Computed values

1. rhombohedral Ge4S3Te (R3m): DFT-HSE06 (remark: doubtful: it includes the strain energy of another functional's geometry) energy of mixing from GeTe and GeS in the R3m structure -118.3 meV/atom